| compound | symmetry | theory | remark | result | observed |
|---|---|---|---|---|---|
| Cr(III)-doped Cs₂LiScF₆ pressurized to 8 GPa | - | embedded-cluster CASCI(3,5) on r²SCAN orbitals | - | ²E level 1.940 eV; Stokes shift of ⁴T2 0.356 eV; emission energy 1.460 eV | - |
| LiAsO₃ | C2/c | HSE06 | - | calculated least direct gap 5.45 eV | - |
| layered LiVO₂ | - | r²SCAN+U | - | density 4.17 g/cm³; energy above competing phases -46 meV/atom | density = 4.4 g/cm³ |
| threefold oxygen vacancy next to both dopants in (Nb, Mg) co-doped HfO₂ at Δμ(O) = −2 eV | - | VASP (PBEsol, Makov-Payne) | Fermi level 2 eV below the conduction edge | formation energy 2.15 eV | - |